DFT results

Within r²SCAN+U, CsCrTiF6 in C2 is found to have an electron DOS mass mde of 6.2 m₀, an effective density of states at the conduction band edge at room temperature of 3.8e+20 cm^-3, a ΔE to next CB (same spin) of 0.07 eV, an opposite-spin CB edge relative to the overall CB minimum of 0.70 eV, a hole eff. mass of 9.9 m₀ and a hole DOS mass mdh of 10 m₀.